Simulation summary

r2SCAN gives Li4Bi2O (space group Cmmm) (wavelength: 633, thickness: 10) a lowest plasma energy ħω_p over all polarisations of 0.03 eV, a ratio of the second-largest to the largest principal plasma energy of 0.97, a R(633 nm) of 83 %, a Q_LSP (−ε′/ε″) at 633 nm of 10.00, a L* colour parameter of 86 and a redness (a*) of 7. r2SCAN gives Sr₂LaO₃ (space group P-3m1) a lowest plasma energy ħω_p over all polarisations of 0.84 eV, a ratio of the second-largest to the largest principal plasma energy of 1, a fraction of incident solar radiation absorbed by a flat surface of 60 %, a visible light transmittance of a film 10 nm thick of 89 %, a Q_LSP (−ε′/ε″) at 633 nm of 1.05 and a R(633 nm) of 45 %. PBEsol predicts that La₂AlI₃ (space group P-3m1) (wavelength: 555, thickness: 200) has a lowest plasma energy ħω_p over all polarisations of 0.10 eV, a ratio of the second-largest to the largest principal plasma energy of 1, a R(555 nm) of 15 %, a Q_LSP (−ε′/ε″) at 555 nm of 0.00, a L* colour parameter of 48 and a redness (a*) of 9. r2SCAN predicts that LiSc₃O₃N (space group Pm-3m) has a lowest plasma energy ħω_p over all polarisations of 4.44 eV, a ratio of the second-largest to the largest principal plasma energy of 1, a fraction of incident solar radiation absorbed by a flat surface of 47 %, a visible light transmittance of a film 10 nm thick of 91 %, a Q_LSP (−ε′/ε″) at 633 nm of 0.77 and a R(633 nm) of 43 %. PBEsol gives TiB₄ (space group Immm) (wavelength: 350, thickness: 10) a lowest plasma energy ħω_p over all polarisations of 3.67 eV, a ratio of the second-largest to the largest principal plasma energy of 0.97, a R(350 nm) of 38 %, a Q_LSP (−ε′/ε″) at 350 nm of 0.00, a L* colour parameter of 76 and a redness (a*) of 0.00. r2SCAN gives MgCu4P2 (space group P42/mnm) (wavelength: 633, thickness: 10) a lowest plasma energy ħω_p over all polarisations of 2.64 eV, a ratio of the second-largest to the largest principal plasma energy of 0.66, a R(633 nm) of 42 %, a Q_LSP (−ε′/ε″) at 633 nm of 0.00, a L* colour parameter of 75 and a redness (a*) of -4. r2SCAN gives CaTi₃N₄ (space group P6₃/mmc) a lowest plasma energy ħω_p over all polarisations of 3.31 eV, a fraction of incident solar radiation absorbed by a flat surface of 49 %, a visible light transmittance of a film 200 nm thick of 2 %, a R(555 nm) of 17 % and a variation of reflectance R with polarisation at 555 nm of 1 points. r2SCAN predicts that cubic perovskite SrFeO3 (space group Pm-3m) has a lowest plasma energy ħω_p over all polarisations of 3.73 eV, a ratio of the second-largest to the largest principal plasma energy of 1, a fraction of incident solar radiation absorbed by a flat surface of 58 %, a visible light transmittance of a film 10 nm thick of 40 %, a Q_LSP (−ε′/ε″) at 633 nm of 0.00 and a R(633 nm) of 33 %. r2SCAN gives SrCaNi₂H₆ (space group P4/nmm) a lowest plasma energy ħω_p over all polarisations of 3.63 eV, a ratio of the second-largest to the largest principal plasma energy of 1, a fraction of incident solar radiation absorbed by a flat surface of 47 %, a visible light transmittance of a film 200 nm thick of 1 %, a Q_LSP (−ε′/ε″) at 555 nm of 0.00 and a R(555 nm) of 18 %. r2SCAN predicts that Ca₅La₃Cu₈O₁₆ (space group P4/mmm) has a lowest plasma energy ħω_p over all polarisations of 0.53 eV, a ratio of the second-largest to the largest principal plasma energy of 1, a fraction of incident solar radiation absorbed by a flat surface of 59 %, a visible light transmittance of a film 10 nm thick of 85 %, a Q_LSP (−ε′/ε″) at 633 nm of 0.00 and a R(633 nm) of 13 %. r2SCAN gives CaY₃CO₃ (space group Pm-3m) a lowest plasma energy ħω_p over all polarisations of 4.02 eV, a ratio of the second-largest to the largest principal plasma energy of 1, a fraction of incident solar radiation absorbed by a flat surface of 59 %, a visible light transmittance of a film 200 nm thick of 1 %, a Q_LSP (−ε′/ε″) at 555 nm of 0.00 and a R(555 nm) of 20 %. r2SCAN+rVV10 gives Mg₂Zr₃N₅ (space group C2/m) a lowest plasma energy ħω_p over all polarisations of 2.72 eV, a ratio of the second-largest to the largest principal plasma energy of 0.72, a fraction of incident solar radiation absorbed by a flat surface of 63 %, a visible light transmittance of a film 10 nm thick of 81 %, a Q_LSP (−ε′/ε″) at 1064 nm of 0.67 and a R(1064 nm) of 61 %.